Compound; Symmetry; System; Functional; Remark; Result
orthorhombic Bi2 Ga3 P1; No. 44; (100) surface, film thickness 4.2 Å; DFT (LDA); doubtful: it includes the strain energy of another functional's geometry; surface formation energy 0.47 J/m^2
CdI2-type MgI₂; No. 164; 2D sheet, 2-layer; GLLB-SC; -; calculated energy band gap 6.17 eV